With LDA (VWN), we obtain for a (100) slab of SnGa2Pt7 in #139 (8.1 Å film) (remark: doubtful: it includes the strain energy of another functional's geometry) a surface energy of 1.93 J/m².
Calculations on a (10-10) slab of Zn2MgO3 in #164 (7.8 Å film) with MACE-MPA-0 (machine-learned potential) yield a surface energy of 1.68 J/m².
Calculations on a (11-20) slab of PtYP in #187 (8.2 Å film) with PET-MAD-S 1.6 (machine-learned potential) yield a surface energy of 1.52 J/m².
With optB88-vdW, we obtain for a (001) slab of BiYBa in #139 (9.1 Å film) a surface energy of 0.44 J/m².
With vdW-DF, we obtain for a (101) slab of ZnCu4La5 in #123 (14.1 Å film) (remark: doubtful: it includes the strain energy of another functional's geometry) a surface energy of 1.29 J/m².
With PBEsol, we obtain for a (110) slab of Ru5V4Zr in #123 (8.4 Å film) a surface energy of 2.66 J/m².
With PBEsol, we obtain for a (11-20) slab of CuBaSi in #187 (10.3 Å film) a surface energy of 0.85 J/m².
With r2SCAN, we obtain for a (101) slab of silver difluoride in #140 (6.1 Å film) a surface energy of 0.35 J/m².
Calculations on a (10-10) slab of Al3Cu3Ni2 in #189 (5.6 Å film) with HSEsol (remark: doubtful: it includes the strain energy of another functional's geometry) yield a surface energy of 2.19 J/m².
With vdW-DF-C09, we obtain for a (100) slab of Zn2Pd5Mg in #139 (8.2 Å film) (remark: doubtful: it includes the strain energy of another functional's geometry) a surface energy of 1.92 J/m².
Calculations on a (010) slab of NbCuK2Se4 in #70 (13.4 Å film) with PET-OMAD-S+D3(BJ) (machine-learned potential) yield a surface energy of 0.47 J/m².
With PBEsol, we obtain for a (110) slab of VHf4N4 in #87 (19.5 Å film) a surface energy of 2.99 J/m².
With HSE06, we obtain for a (10-10) slab of ScYSb2 in #164 (14.5 Å film) (remark: doubtful: it includes the strain energy of another functional's geometry) a surface energy of 0.88 J/m².
Calculations on a (10-11) slab of LaC8 in #191 (6.3 Å film) with PBEsol yield a surface energy of 1.59 J/m².
With PBEsol, we obtain for a (110) slab of TlLiSe2 in #122 (10.5 Å film) a surface energy of 0.35 J/m².
Calculations on the (11-20) surface of PbMn2Cl6 in P-31m (9.7 Å film) with PET-OMat-S (machine-learned potential) yield a surface energy of 0.16 J/m².
Calculations on the (001) surface of Ti3Cu2Al4 in C2/m (20.3 Å film) with r2SCAN yield a surface energy of 1.77 J/m².
Calculations on a (100) slab of Pd2Sc3 in #127 (10.9 Å film) with LDA (remark: doubtful: it includes the strain energy of another functional's geometry) yield a surface energy of 1.63 J/m².
With PET-MAD-S 1.6 (machine-learned potential), we obtain for a (010) slab of HgCu2GeSTe3 in #8 (12.7 Å film) a surface energy of 0.42 J/m².
Calculations on a (10-10) slab of CoZrC in #189 (10.3 Å film) with HSE12s (remark: doubtful: it includes the strain energy of another functional's geometry) yield a surface energy of 2.26 J/m².
With WC, we obtain for a (11-20) slab of lead sulphide in #194 (8.1 Å film) (remark: doubtful: it includes the strain energy of another functional's geometry) a surface energy of 0.35 J/m².
Calculations on the (10-10) surface of ZrCu2Ga in P63/mmc (10.8 Å film) with HSE06 (remark: doubtful: it includes the strain energy of another functional's geometry) yield a surface energy of 2.11 J/m².
Calculations on a (001) slab of rock-salt plutonium monoantimonide (12.3 Å film) with MACE-MPA-0 (machine-learned potential) yield a surface energy of 0.61 J/m².
Calculations on the (010) surface of Ba2SrTaO6 in C2/m (9.1 Å film) with SevenNet-0 (machine-learned potential) yield a surface energy of 0.85 J/m².
Calculations on a (110) slab of Ag2YLa in #225 (5.2 Å film) with SOGGA (remark: doubtful: it includes the strain energy of another functional's geometry) yield a surface energy of 0.99 J/m².
With PET-OMAD-S (machine-learned potential), we obtain for the (11-20) surface of Ta2TiSiC4 in P3m1 (6.5 Å film) a surface energy of 2.13 J/m².
With r2SCAN, we obtain for a (110) slab of Sn2Pb3S3Se2 in #107 (5.9 Å film) a surface energy of 0.09 J/m².
Calculations on the (110) surface of AcSCl in F-43m (7.4 Å film) with r2SCAN+rVV10 yield a surface energy of 0.66 J/m².
With LDA, we obtain for the (010) surface of Mn2PAs in Pmn21 (10.6 Å film) (remark: doubtful: it includes the strain energy of another functional's geometry) a surface energy of 2.40 J/m².
With MS-B86bl, we obtain for a (100) slab of InPtRh2 in #139 (6.0 Å film) (remark: doubtful: it includes the strain energy of another functional's geometry) a surface energy of 1.73 J/m².
With MS1, we obtain for a (100) slab of PbAgSeF in #129 (12.3 Å film) (remark: doubtful: it includes the strain energy of another functional's geometry) a surface energy of 0.33 J/m².
Calculations on a (11-20) slab of GaYSe2 in #166 (6.0 Å film) with PET-OMat-S (machine-learned potential) yield a surface energy of 0.67 J/m².